First-principles data

MgAl3 [Pm-3m] was studied in PET-OMat, where its isochore slope dP/dT at room temperature computed with a machine-learned force field equals 4.51 MPa/K.